Simulation summary

crystal; symmetry; system; method; remark; result
defect complex of an oxygen vacancy and an added fluorine atom near the a-Al2O3/a-InGaZnO4 heterointerface; -; in the amorphous InGaZnO4, 1.5 Å away from interface 1; r2SCAN; "one site in one model; a nearby site is lower; a lower state of another sort isn't counted; a lower structure may be missing; not checked against measurements"; "Eb(F) at EF = EV of a-InGaZnO4 (vs. free F atom, Eb > 0 means bound) 4.12 eV; binding energy of F relative to a free F atom (positive if bound), Fermi level at midgap of amorphous InGaZnO4 4.88 eV; binding energy of F relative to a free F atom (positive if bound), Fermi level at the CBM of amorphous InGaZnO4 5.63 eV"
a-SiO2 in the dried state (surface concentration of free OH: 1.4/nm²) with Si sites that are strained and exposed; -; "reaction [C6H5N]H* + MoCl5 → [C6H5N]MoCl4* + HCl at a full inhibitor layer of aniline (bound by aniline → C6H6N* + H*; 1.4 per nm²), less one molecule per cell,, lateral cell area: 1.45 nm²"; rev-vdW-DF2//r2SCAN+rVV10; "not checked against measurements; one patch of a glass that a learned potential made; the slab has a lower form"; "transition-state energy relative to the separated reactants 1.01 eV; ΔE‡ (from the adsorbed state) 1.74 eV; reaction energy with the products still adsorbed, referenced to the separated reactants -0.19 eV; overall energy change of reaction from isolated reactants to isolated products 0.03 eV"
o-Hf0.5Zr0.5O2 (Pca2₁, polar); -; (111) film, -2% biaxial strain, Hf16Zr16O64 SQS cell, homogeneous polarization switching with polar and spacer layers interchanged; r2SCAN+rVV10; -; "volume per cation site (TS) 33.27 Å^3; theoretical bandgap energy (at the transition state) 4.8 eV"
monoclinic IGZO; P2/m, No. 10; Zn vacancy, no cation disorder, net spin moment per supercell 1 μB in charge state -1 and 0 μB in charge state -2; r2SCAN; "one charge is never the lowest (negative U); this method missed its lab check"; "double acceptor level (-1/-2) above Ev 0.51 eV; double acceptor level (-1/-2) below Ec 1.28 eV"
180° domain wall on the (21-30) plane in wurtzite GaN; -; IDB* model, kink interval 2½ cells, step mechanism: kink motion; r2SCAN+rVV10; "not checked against measurements; small changes of the gap are unreliable"; "theoretical bandgap energy (of a single domain, on the supercell's k-mesh) 2.4 eV; theoretical bandgap energy (with the walls, on the supercell's k-mesh) 2.4 eV; VBM shift relative to a single domain 0.02 eV; Ec − Ec(single domain) 0.03 eV"
SiMe2Cl2 adsorbed on bare Ge(100), with buckled dimers (p(2×2)); -; coverage 0.78 per nm², reacted: split into SiC2H6Cl (on Ge) and Cl (on Ge), 1 Si-Cl bond opened; RPBE-D3//r2SCAN+rVV10; "the same calculation in r2SCAN+rVV10 missed its lab check; other products may be lower"; reactive adsorption energy from the gas (negative if exothermic) -1.29 eV
hexagonal palladium silicide; P-62m, No. 189; free-standing wire, 0.58 nm across and running along [2-1-10],, 12 atoms per unit cell, composition Pd8Si4; RPBE on rescaled r2SCAN geometries; "this method missed its lab check on elements' work functions; partly reconstructed from the ideal cut; counted from a Fermi level inside its gap"; work function Φ 4.32 eV
the gas-phase dissociation SnH2I⁻ → SnHI + H⁻; -; -; ωB97M-V//ωB97X-D3(BJ); not checked against measurements; dissociation energy D_0 3.56 eV
BBr3 + SiH3 → BBr2 + SiH3Br (abstraction, gas phase); -; -; ωB97M-V//ωB97X-D3(BJ); -; "enthalpy change of the reaction at 298 K 30.3 kJ mol⁻¹; reaction Gibbs energy ΔrG at 100 °C and 1 bar 24.7 kJ mol⁻¹; reaction Gibbs energy ΔrG at 200 °C and 1 bar 23.2 kJ mol⁻¹; reaction Gibbs energy ΔrG at 300 °C and 1 bar 21.9 kJ mol⁻¹; reaction Gibbs energy ΔrG at 400 °C and 1 bar 20.5 kJ mol⁻¹"
Al2O3(0001) (α phase, clean surface); -; "surface Al atom (bonded to 3 O, and to O of the adsorbate; 0.2 Å above the adsorbate-free surface's top heavy atom) beside intact adsorbed N2O, at a coverage of 0.73/nm²"; HSE06 ΔSCF on r2SCAN+rVV10 geometries; -; Al 2p3/2 relative binding energy (substrate line set to zero) 0.31 eV
adatom on Cu(111); -; reaction CuCl2* + N2H4(g) → CuCl2(N2H4)* at the added Cu atom (originally bonded to 3 Cu), lateral cell area of 1.37 nm²; rev-vdW-DF2//r2SCAN+rVV10; not checked against measurements; reaction energy of the ligand's uptake -1.09 eV
diamond cubic silicon; Fd-3m, No. 227; B at an interstitial site, charge state +1, free-carrier scattering neglected; PBEsol (partly with r2SCAN force constants) + T-matrix and Boltzmann transport; "the same calculation in r2SCAN missed its lab check on dopants that give free carriers; from a small supercell, whose images affect the defect strongly"; "defect density threshold for 10% suppression of κph at T = 300 K 2e+19 cm⁻³; defect density threshold for 50% suppression of κph at T = 300 K 5.1e+20 cm⁻³"
oxygen vacancy close to the interface between amorphous Al2O3 and (-201) β-Ga2O3; -; 0.7 Å into the amorphous Al2O3 from interface 2, total charge +1, reaction: H in the O vacancy → the vacancy + H on a nearby anion; HSE06 + transition-state theory with a kT/h prefactor; "one path at one site in one model; not checked against measurements"; "log10(k_forward [s⁻¹]), ZPE included, at 125 °C -17.8; log10(k_forward [s⁻¹]), ZPE included, at 400 °C -5.0"
β-Si3N4(0001) with a mixed termination of 6.0 NH2 nm⁻² and 6.0 NH nm⁻²; -; "etch step (*N)SiF3 + H2(g) → *NH + SiHF3(g) (H2 breaking the last Si-N back bond; once the site has reacted with 2 HF; the site also has a dative bond), periodic slab with a lateral area of 1.50 nm²"; transition-state theory on RPBE//r2SCAN+rVV10; "r2SCAN+rVV10 missed its lab check on barriers; the reference surface relaxed to a lower form"; "log10(r/s⁻¹) for barrier crossing per vacant site from the gas at 1 Torr and 25 °C -30.7; log10(r/s⁻¹) for barrier crossing per vacant site from the gas at 1 Torr and 250 °C -16.1; log10(r/s⁻¹) for barrier crossing per vacant site from the gas at 1 Torr and 600 °C -8.3"
amorphous Ga-Zn-O with Ga:Zn = 5:1; -; "O atom (bonded to 2 Ga and 1 Zn; 3.70 Å from the defect) at an O vacancy holding one H (charge -1; as H on metal; the missing O was bonded to 2 Ga and 2 Zn; nearest metals Ga at 1.4 Å, Ga at 1.7 Å, Ga at 2.1 Å, Ga at 3.0 Å and Ga at 3.6 Å)"; r2SCAN; "not checked against measurements; a learned potential made the glass; metals trap two of the electrons, and in HSE06 such forms are almost never as stable as charge +1; without the cell's charged background, about 0.2 eV higher per unit of positive charge; with the core hole its sign may differ"; "O 1s BE shift (initial state only) vs. mean O BE of the defect-free film -0.38 eV; defect-induced initial-state shift in the O 1s binding energy of the same atom 0.09 eV"
monoclinic iridium diphosphide; P2_1/c, No. 14; -; r2SCAN+rVV10//rev-vdW-DF2; not checked against measurements; formation enthalpy at 298 K including harmonic vibrational contributions, with solid Ir and black phosphorus as reference states -0.823 eV/atom
gas-phase SiH4 activation by Co(CO)3 through oxidative addition to yield CoH(SiH3)(CO)3; -; -; collision-limit rate theory on r2SCAN-D4//ωB97X-D3(BJ); "the same calculation in ωB97M-V missed its lab check on rates; no saddle was found, and the real rate may be far lower; one step's saddle wasn't found in DFT; may be far slower at low pressure; the bond is only partly broken in the product"; "upper bound on log10 k_HPL at 100 °C (k in cm³/molecule/s) -9.4; upper bound on log10 k_HPL at 200 °C (k in cm³/molecule/s) -9.3; upper bound on log10 k_HPL at 300 °C (k in cm³/molecule/s) -9.3; upper bound on log10 k_HPL at 400 °C (k in cm³/molecule/s) -9.2"
gas-phase dissociation IrCp(CO)(NMe3)⁻ (in loosely held pieces) → IrCp(NMe3)⁻ (rearranged) + CO; -; -; ωB97M-V//ωB97X-D3(BJ); not checked against measurements; dissociation energy D_0 2.71 eV
bare rutile SnO2(110); -; Cl atom (bonded to Sn of the surface) of the adsorbed product of the step HfCl4 → HfCl3* + Cl*, coverage 0.78 per nm²; r2SCAN on r2SCAN+rVV10 geometries; the product may have lower forms; "initial-state Bader charge of Cl (no core hole) -0.58 e; q_Bader(Cl) with the core hole (hole charge included) 0.10 e; core-hole-induced increase in the adsorbate's Bader electron count (overestimates CT) 0.26"
H12Si108 model of a-Si:H with 10% H; -; one H2O molecule, at one cell's bottleneck, in a ring of 16 Si atoms, centred 1.42 Å from the nearest atom of the undisturbed glass, closest contact H to H 1.39 Å, at the transition state; r2SCAN+rVV10; "a learned potential made the glass; for the intact gas, which may also react with the glass; one of the path's saddles is unconfirmed, so the barrier may be too low"; "7th highest harmonic eigenfrequency of the guest with the glass immobilised 280 cm-1; 8th highest harmonic eigenfrequency of the guest with the glass immobilised 210 cm-1"
rhombohedral Bi2Te3; R-3m; Ga on Bi's site; G0W0@r2SCAN + r2SCAN+rVV10 relaxation energies; "a charge may not be stable; spin-orbit coupling matters here, and is left out; not converged with the cell's size; not checked against measurements"; transition level (0/-2) above Ev 0.69 eV
Cu2O(100) with bridging OH at an areal density of 5.6/nm², standing in for copper's native oxide; -; reaction O-H* + Mo(NMe2)4 → O-Mo(NMe2)3* + HNMe2 (Mo(NMe2)4 = tetrakis(dimethylamido)molybdenum), A = 1.43 nm², P = 10 Pa; transition-state theory on HSE06-D3(BJ)//r2SCAN+rVV10; r2SCAN+rVV10 missed its lab check on sticking probabilities; "log10 of the net rate per site in s⁻¹ at 150 °C, ignoring competing reactions 3.8; log10 of the net rate per site in s⁻¹ at 250 °C, ignoring competing reactions 2.8; log10 of the net rate per site in s⁻¹ at 350 °C, ignoring competing reactions 1.9; log10 of the net rate per site in s⁻¹ at 450 °C, ignoring competing reactions 1.1"
sinoite (disilicon dinitride oxide); -; substitutional Ge impurity at the Si site, charge -1, spin 1/2, about C1 symmetry, nucleus: Si with 1 O at 1.61 Å and 3 N at 1.73 to 1.75 Å, 2.99 Å from the atom with the most spin; PBEsol on HSE06 geometries; this charge is never the stable one; Voronoi atomic spin population ρ 0.007 electrons
Si3N4 on Si(001); -; "Si atom (bonded to 4 Si at 2.29 to 2.45 Å; 3.3 Å from the defect's centre; 2.6 Å into the Si from the interface) at an N dangling bond (backed by two Si) (charge -1; 0.3 Å into the amorphous Si3N4 from the interface) in a stack"; PBEsol ΔSCF on HSE06 geometries; "atoms' shifts narrowly missed their lab check; one small model of the interface; the frozen core made Si's shifts 12% too large in test molecules"; "BE(Si 2p) − mean BE(Si 2p inside defect-free Si) -0.52 eV; Si 2p initial-state shift with respect to the average binding energy in the interior of the silicon without the defect -0.58 eV; final-state relaxation part of the Si 2p chemical shift vs. the average line inside defect-free silicon 0.06 eV"